{"compound": "monoclinic La4FeCuCo2Ge8", "space_group": "No. 8", "system": "-3% biaxial strain parallel to (001)", "method": "r2SCAN", "density of states N(E) averaged over approximately EF ± 0.4 eV [states/eV per atom]": 0.487, "E_strained − E_unstrained [meV atom⁻¹]": 18.82, "mean in-plane stress (negative in compression) [GPa]": -5.459}